Calculated properties

Crystal  Space group  Case  Theory  Remark  Result
BaMgIn3  I-4m2, tetragonal  -  r2SCAN meta-GGA  -  DOS within ~0.2 eV of EF 0.309 states/eV per atom
Ni4CoAl5  P4/mmm, tetragonal  lattice parameters set to Ni4AgAl5 values  r2SCAN meta-GGA  -  average distance from each atom to its closest neighbor 2.535 Å; average Co-site bond length (12 nearest neighbors) 2.636 Å
Pt7Al  Fm-3m, cubic  lattice parameters set to Hg7Al values  HISS  -  DOS within ~0.2 eV of EF 1.201 states/eV per atom
Fe2Pt2MnNi2  C2/m, monoclinic  -  PET-OMat-S (machine-learned potential)  -  formation enthalpy -0.18 eV atom⁻¹
AuLiS  Cmcm, orthorhombic  -  DFT (PBEsol)  -  average electron effective mass 0.29 m0
Y2Cu4Pb5  I4/mmm, tetragonal  -  r2SCAN meta-GGA  -  volume 22.7 Å³/atom
BaMgSbH  P4/nmm  -  HSE06 hybrid DFT  -  bulk modulus K 32 GPa
Be2CuScTe4  C2, monoclinic  -  HSE06 hybrid DFT  -  mass per unit volume 5.014 g/cm3; average distance from each atom to its closest neighbor 2.519 Å
Mg2SnZnO4  P2/m, monoclinic  external pressure of 4 GPa  TM  doubtful  hole eff. mass (directional harmonic avg.) 0.915 m0
Li3InSc8Ni4  I4/mmm, tetragonal  -  PET-OMat-S (machine-learned potential)  -  VRH shear modulus G 18.94 GPa; VRH-averaged elastic modulus E 48.63 GPa; elastic stiffness constant C11 114.0 GPa; elastic stiffness constant C12 43.62 GPa; elastic stiffness constant C13 42.51 GPa; elastic stiffness constant C33 27.89 GPa
Ni2AuSn4  R-3m, rhombohedral  +1.2% isotropic strain within the (11-20) plane  PET-MAD-S 1.6 (machine-learned potential)  -  strain energy Es 2.656 meV per atom; average in-plane stress (tensile positive) 1.767 GPa
C18H10F2N2  P21/c, monoclinic  -  PBEsol+D3(BJ)  -  calculated Eg (direct) 2.143 eV